| Compound | Symmetry | Method | Mean atomic volume [A^3/atom] |
|---|---|---|---|
| Ba$_{2}$(BO$_{3}$)(NO$_{3}$) | No. 11 | r²SCAN | 16.5 |
| CoI$_{2}$ | No. 5 | r2SCAN+U | 68.1 |
| Th5Ge3B | P63/mcm | r²SCAN | 25.4 |
| CuAu(CN)$_{2}$ | No. 191 | GGA-PBEsol | 15.9 |
| Fe$_{7}$O$_{8}$ | No. 2 | r2SCAN+U | 10.6 |
| LiCo$_{5}$ | No. 189 | r²SCAN | 10.7 |
| VOF | No. 62 | r²SCAN | 11.8 |
| Cu$_{3}$ScS$_{3}$ | No. 148 | HSE | 16.6 |